Within ωB97M-V//ωB97X-D3(BJ), gaseous Ni(MeCp)2 (name: bis(methylcyclopentadienyl)nickel) (remark: not checked against measurements; the double hybrid and the other functionals disagree) is found to have a vertical electron detachment energy of the anion of 1.46 eV. gaseous Fe(CO)4 (name: tetracarbonyliron) was studied in CCSD(T)//ωB97X-D3(BJ) (remark: not checked against measurements; spin-contaminated), where its vertical electron detachment energy of the anion equals 2.96 eV. gaseous Zr(OH) (name: hydroxozirconium) was studied in CCSD(T)//ωB97X-D3(BJ) (remark: not checked against measurements; spin-contaminated), where its vertical electron detachment energy of the anion equals 0.60 eV. Within PBE0-D3(BJ)//ωB97X-D3(BJ), gaseous CoCl2(OH) (name: dichloro(hydroxo)cobalt) (remark: not checked against measurements; not a one-electron transition, so may not be a spectrum's first strong band) is found to have a vertical electron detachment energy of the anion of 4.17 eV. Within PBE0-D3(BJ)//ωB97X-D3(BJ), gaseous Ni(OMe) (name: methoxonickel) (remark: not checked against measurements; a ground state's spin is unsure; not a one-electron transition, so may not be a spectrum's first strong band) is found to have a vertical electron detachment energy of the anion of 1.24 eV. gaseous FeOF (name: fluorooxoiron) was studied in ωB97M-V//ωB97X-D3(BJ) (remark: not checked against measurements), where its vertical electron detachment energy of the anion equals 2.66 eV. gaseous W(OMe)2 (name: dimethoxotungsten) was studied in r2SCAN-D4//ωB97X-D3(BJ) (remark: not checked against measurements; the ion is at best metastable), where its vertical electron detachment energy of the anion equals 0.86 eV. gaseous Co(SiCl3)(CO)2 (name: dicarbonyl(trichlorosilyl)cobalt) was studied in r2SCAN-D4//ωB97X-D3(BJ) (remark: not checked against measurements), where its vertical electron detachment energy of the anion equals 3.45 eV.